| Formula | Method | Remark | Thermochemical threshold energy at 0 K [eV] |
|---|---|---|---|
| electron-impact cleavage of gaseous [CuF]2 into the monomer cation CuF⁺, a neutral CuF monomer and 2 outgoing electrons | B2GP-PLYP-D3(BJ)//ωB97X-D3(BJ) | not checked against measurements | 12.87 |
| gas-phase dissociative ionization e⁻ + ZnMe(nBu) → ZnMe + nBu⁺ (rearranged) + 2 e⁻ | r²SCAN-D4//ωB97X-D3(BJ) | not checked against measurements | 9.80 |